DFT results

We ran r2SCAN on tetragonal Au2Fe3 [I4/mmm] and found that its E_f is 0.03 eV per atom. We ran r2SCAN on Bi3InO6 [Ia-3] and found that its E_f is -1.32 eV per atom. We ran HSE06 on orthorhombic NbTl2NaO4 [Pmn2_1] and found that its E_f is -1.81 eV per atom. When orthorhombic W2Ta4Hf2N9 [Amm2] is calculated with r2SCAN, the E_f is -1.20 eV per atom. When tetragonal PtMg3Si4P8 [P-4] is calculated with r2SCAN, the E_f is -0.44 eV per atom. When ScHf4N4 [I4/m] is calculated with r2SCAN, the E_f is -1.75 eV per atom. When cubic ScLiTe2 [Fd-3m] is calculated with r2SCAN, the E_f is -1.38 eV per atom. When monoclinic Cr3Ni2O12 [P2_1/c] is calculated with r2SCAN, the E_f is -1.49 eV per atom. In experiments on HfSiO4 (hafnon (zircon structure), I41/amd), the formation enthalpy is -2050.6 kJ/mol (298 K, drop solution calorimetry). When scheelite-type hafnium silicate is calculated with r²SCAN0, the E_f is -3.46 eV per atom. When triclinic TcSn4Hg3Ag7LiTe8Se8 [P1] is calculated with r²SCAN+rVV10, the E_f is -0.20 eV per atom. We ran r2SCAN on orthorhombic Sc2Ba2O5 [Pbcm] and found that its E_f is -3.41 eV per atom. We ran r2SCAN on YSeS [P21/c] and found that its E_f is -1.90 eV per atom. When monoclinic Ge2TeSe3 [C2] is calculated with r²SCAN+rVV10, the E_f is -0.22 eV per atom. When tetragonal PdW3 [P4/nmm] is calculated with r2SCAN, the E_f is 0.09 eV per atom. We ran r2SCAN on SrSn3O7 [P-1] and found that its E_f is -2.02 eV per atom. When tetragonal Al2GaNb [I-4m2] is calculated with r2SCAN, the E_f is -0.44 eV per atom. In the lab, Ga2Te3 (F-43m) shows a formation enthalpy of -193 kJ/mol, or -0.40006 eV/atom (298 K, calorimetry). We ran r²SCAN+rVV10 on tetragonal Ga2Te3 (gallium(III) telluride) [I-42d] and found that its E_f is -0.37 eV per atom. We ran r2SCAN on triclinic Pd29NiCs2S4 [P1] and found that its E_f is -0.16 eV per atom. When AlGeTe [R-3m] is calculated with r²SCAN+rVV10, the E_f is -0.33 eV per atom. We ran r2SCAN on orthorhombic Zn2Cu3Ir11Ni2Mg2 [Pmm2] and found that its E_f is -0.09 eV per atom. When Ti6VMnC8 [P2/m] is calculated with r2SCAN, the E_f is -0.78 eV per atom. When MgGa2SnN4 [I-4] is calculated with r2SCAN, the E_f is -0.54 eV per atom. We ran r2SCAN on Y6NiPt7 [R-3] and found that its E_f is -1.18 eV per atom. We ran r2SCAN on Cr3Ru2CdGe [P4/nmm] and found that its E_f is 0.04 eV per atom.